DFT results

At the r2SCAN level, Cu3Ag in C2/m shows a real part of the dielectric constant at a wavelength of 633 nm of -11 and an Im(ε) at 633 nm of 6.8.
According to r²SCAN+U, KNp(SO4)2 in P-1 has a principal EFG component V_zz at the K site of 1.93 ×10²¹ V/m², a K quadrupolar asymmetry parameter η_Q of 0.48, a K quadrupolar coupling constant C_Q (absolute value) of 2.82 MHz and a highest-frequency K NQR line of 1.46 MHz.
At the r2SCAN level, Na3Np2TaN6 in C2/m shows a 300 K effective density of valence-band states N_V of 2.5e+20 cm⁻³, an E(VB) − E(VB−1) in the spin channel of the valence-band maximum of 0.07 eV and an energy offset to the valence-band maximum of the other spin channel of 1.19 eV.
At the r2SCAN level, LaIrGa2 in P21/m shows a bare Drude plasma energy of 3.42 eV, a smallest principal Drude plasma energy ħω_p of 2.99 eV, a lowest plasmon energy ħω_pl of 14.08 eV, a solar-weighted absorptance of an optically thick sample of 43 %, a daylight transmission at 10 nm thickness of 24 % and a spectral extent of optical hyperbolicity of 0.00 eV.